We ran DFT (PBE) on PtIrGeSi (100) (Pmn21, #31) (3.6-Å-thick slab) (remark: doubtful: it includes the strain energy of another functional's geometry) and found that its surface energy σ is 1.1 J/m2. When Sn2SSe (11-20) (R-3m, #166) (8.4-Å-thick slab) is calculated with DFT (PBE), the surface energy σ is 0.1 J/m2. We ran DFT (PBE) on Rh2GeSi (100) (Pmn21, #31) (6.4-Å-thick slab) and found that its surface energy σ is 1.5 J/m2. When CuPt-ordered In2AsSb (11-20) (R3m, #160) (8.9-Å-thick slab) is calculated with PET-OMAD-S (machine-learned potential), the surface energy σ is 0.4 J/m2. We ran DFT-LDA on AgCu (001) (P4/nmm, #129) (21.5-Å-thick slab) (remark: doubtful: it includes the strain energy of another functional's geometry) and found that its surface energy σ is 1.3 J/m2. When AgAl6 (11-20) (R-3, #148) (7.5-Å-thick slab) is calculated with DFT (PBE) (remark: doubtful: it includes the strain energy of another functional's geometry), the surface energy σ is 0.9 J/m2. When the (11-20) surface of In2PSb (P3m1) (6.7 Å film) is calculated with revPBE+D3(BJ) (remark: doubtful: it includes the strain energy of another functional's geometry), the surface energy σ is 0.6 J/m2. We ran PET-OMat-S (machine-learned potential) on the (11-20) surface of InGaAsBi (R3m) (8.8 Å film) and found that its surface energy σ is 0.4 J/m2. When the (001) surface of Ni2Ge (Pnma) (14.6 Å film) is calculated with DFT (PBE), the surface energy σ is 1.5 J/m2. When the (100) facet of niobium diarsenide (NbAs2) (C2/m, #12) (12.2-Å-thick slab) is calculated with DFT (PBE) (remark: doubtful: it includes the strain energy of another functional's geometry), the surface energy σ is 1.5 J/m2. When the (100) surface of PtCu (C2/m) (10.6 Å film) is calculated with r2SCAN meta-GGA, the surface energy σ is 2.0 J/m2. When the (111) surface of L12 MgAg3 (Pm-3m) (9.4 Å film) is calculated with PET-OMAD-S (machine-learned potential), the surface energy σ is 1.0 J/m2. We ran PW91 on the (001) facet of tungsten digermanide (WGe2) (I4/mmm, #139) (4.1-Å-thick slab) (remark: doubtful: it includes the strain energy of another functional's geometry) and found that its surface energy σ is 1.3 J/m2. We ran DFT (PBE) on the (001) facet of vaesite (nickel disulfide) (8.3-Å-thick slab) (remark: doubtful: it includes the strain energy of another functional's geometry) and found that its surface energy σ is 0.2 J/m2. We ran r2SCAN meta-GGA on TaNb3Ru4 (010) (Cmmm, #65) (5.9-Å-thick slab) (remark: doubtful: it includes the strain energy of another functional's geometry) and found that its surface energy σ is 3.2 J/m2. When the (001) facet of testibiopalladite (PdSbTe) (13.3-Å-thick slab) is calculated with r2SCAN meta-GGA (remark: doubtful: it includes the strain energy of another functional's geometry), the surface energy σ is 0.4 J/m2. We ran DFT (PBE) on monoclinic sodium hydroxide (010) (10.1-Å-thick slab) (remark: doubtful: it includes the strain energy of another functional's geometry) and found that its surface energy σ is 0.4 J/m2. We ran DFT (PBEsol) on the (110) surface of zinc-blende HfC (F-43m) (8.8 Å film) and found that its surface energy σ is 2.1 J/m2. When HfC (phase not stated) is measured, the mean surface energy is 2.13 J/m² (1723 K, multiphase equilibrium). We ran DFT (PBEsol) on the (110) surface of LiMg2Pt (Fm-3m) (9.0 Å film) and found that its surface energy σ is 1.1 J/m2. When Al4GeO8 (001) (C2/m, #12) (22.9-Å-thick slab) is calculated with DFT (PBEsol) (remark: doubtful: it includes the strain energy of another functional's geometry), the surface energy σ is 2.0 J/m2. We ran r2SCAN meta-GGA on Au2AgPd (11-20) (P-6m2, #187) (5.8-Å-thick slab) (remark: doubtful: it includes the strain energy of another functional's geometry) and found that its surface energy σ is 1.2 J/m2. We ran DFT-LDA on GaAlN2 (11-20) (P3m1, #156) (6.3-Å-thick slab) (remark: doubtful: it includes the strain energy of another functional's geometry) and found that its surface energy σ is 2.2 J/m2. When ZrVC2 (10-10) (R-3m, #166) (4.5-Å-thick slab) is calculated with DFT (PBEsol), the surface energy σ is 3.7 J/m2. We ran DFT (PBEsol) on the (11-20) surface of TiCuAl3 (P3m1) (6.2 Å film) and found that its surface energy σ is 1.5 J/m2. When TiWCr2C2 (110) (P4mm, #99) (8.5-Å-thick slab) is calculated with RPBE (remark: doubtful: it includes the strain energy of another functional's geometry), the surface energy σ is 1.7 J/m2. We ran r2SCAN meta-GGA on the (001) surface of Ti2WSi6 (C222) (6.5 Å film) (remark: doubtful: it includes the strain energy of another functional's geometry) and found that its surface energy σ is 2.1 J/m2. We ran DFT-LDA on CuBiOTe (100) (P4/nmm, #129) (6.0-Å-thick slab) (remark: doubtful: it includes the strain energy of another functional's geometry) and found that its surface energy σ is 0.7 J/m2. When WMoC (11-20) (R3m, #160) (6.0-Å-thick slab) is calculated with PET-OMat-S (machine-learned potential), the surface energy σ is 3.0 J/m2. We ran SevenNet-0 (machine-learned potential) on Li4AlTaO6 (010) (Amm2, #38) (15.5-Å-thick slab) and found that its surface energy σ is 0.5 J/m2. When tetragonal zirconia (100) (7.2-Å-thick slab) is calculated with DFT (PBE), the surface energy σ is 0.9 J/m2. Measurements on ZrO2 (tetragonal, P42/nmc) find a mean surface energy of 0.9 J/m² (nanostructure, surface enthalpy, nanocrystalline samples, area from XRD crystallite size, oxide melt solution calorimetry). We ran PET-OMat-S+D3(BJ) (machine-learned potential) on the (11-20) surface of CaBe2As2 (P-3m1) (9.5 Å film) and found that its surface energy σ is 1.0 J/m2. We ran DFT (PBEsol) on TiWGe2Si2 (110) (F222, #22) (4.1-Å-thick slab) and found that its surface energy σ is 1.4 J/m2.